DFT results

Formula  Space group  System  Method  Remark  Result
(112̄0) VNbCN surface  No. 156  5.8-Å-thick slab  DFT-PBE  -  mean NN distance 1.998 Å; z_max − z_min of the slab's atomic positions 4.356 Å; shortest nearest-neighbor distance 1.891 Å
CaFe2P2  -  (101) film, about 7 Å thick, with Sb for the outermost P  DFT-PBE  -  mean NN distance 2.406 Å; thickness d from the bottommost to the topmost atom 7.223 Å; nearest-neighbor distance between a substituted site and the rest of the film 2.503 Å
(001) ordered Sn₀.₅Ge₀.₅O₂ surface  No. 14  9.9-Å-thick slab  DFT-PBE  -  mean NN distance 1.903 Å; z_max − z_min of the slab's atomic positions 9.512 Å; shortest nearest-neighbor distance 1.809 Å
(110) CsCl-type CoTi surface  -  10.5-Å-thick slab  DFT-PBE  -  mean NN distance 2.499 Å; z_max − z_min of the slab's atomic positions 8.577 Å; shortest nearest-neighbor distance 2.379 Å
(010) VPtNi surface  No. 44  9.1-Å-thick slab  DFT-PBE  -  mean NN distance 2.526 Å; z_max − z_min of the slab's atomic positions 7.353 Å; shortest nearest-neighbor distance 2.472 Å
InAs  -  (110) film, about 11 Å thick, with antimony in place of the outermost arsenic  DFT-PBEsol  -  mean NN distance 2.642 Å; thickness d from the bottommost to the topmost atom 9.604 Å; nearest-neighbor distance between a substituted site and the rest of the film 2.753 Å
(100) Ti₂Mo₅ surface  No. 12  9.8-Å-thick slab  DFT-PBEsol  -  mean NN distance 2.629 Å; z_max − z_min of the slab's atomic positions 8.685 Å; shortest nearest-neighbor distance 2.574 Å
(112̄0) ordered Ga₀.₅Al₀.₅N surface  No. 160  9.5-Å-thick slab  DFT-PBE  -  mean NN distance 1.875 Å; z_max − z_min of the slab's atomic positions 8.066 Å; shortest nearest-neighbor distance 1.801 Å
Au  -  (111) film, about 13 Å thick, with titanium in place of the outermost gold  DFT-PBEsol  -  mean NN distance 2.685 Å; thickness d from the bottommost to the topmost atom 11.39 Å; nearest-neighbor distance between a substituted site and the rest of the film 2.500 Å
(100) LaCo₂B₂ surface  No. 139  3.6-Å-thick slab  DFT-PBEsol  -  mean NN distance 2.069 Å; z_max − z_min of the slab's atomic positions 2.078 Å; shortest nearest-neighbor distance 1.886 Å
WMoS4  Pm  sheet, 2 layers  PBE+D3(BJ)  -  mean NN distance 2.403 Å; thickness d from the bottommost to the topmost atom 9.184 Å; average layer-to-layer distance 6.043 Å
(112̄0) w-BN surface  -  7.6-Å-thick slab  DFT-PBEsol  -  mean NN distance 1.495 Å; z_max − z_min of the slab's atomic positions 6.271 Å; shortest nearest-neighbor distance 1.414 Å
(010) TiMo surface  No. 65  16.4-Å-thick slab  DFT-PBE  -  mean NN distance 2.679 Å; z_max − z_min of the slab's atomic positions 13.97 Å; shortest nearest-neighbor distance 2.676 Å
(100) CrFeAs surface  No. 129  5.4-Å-thick slab  DFT-PBEsol  doubtful  mean NN distance 2.374 Å; z_max − z_min of the slab's atomic positions 3.922 Å; shortest nearest-neighbor distance 2.344 Å
NaCrSe₂  -  (11-20) film, film thickness ~8 Å, plane indexed on the ordered lattice, Hg replacing the outermost Na atoms  DFT-PBE  -  mean NN distance 2.602 Å; thickness d from the bottommost to the topmost atom 8.337 Å; nearest-neighbor distance between a substituted site and the rest of the film 3.682 Å
(001) Th₂CeO₆ surface  No. 71  5.8-Å-thick slab  DFT-r2SCAN  -  mean NN distance 2.326 Å; z_max − z_min of the slab's atomic positions 3.728 Å; shortest nearest-neighbor distance 2.280 Å